DFT results

B2 ScZn (space group Pm-3m), Ga substituting for Zn, 1 in 16 / SCAN+rVV10 / near-Fermi-level density of states (DOS, window half-width ≈ 0.4 eV) 0.721 states/eV per atom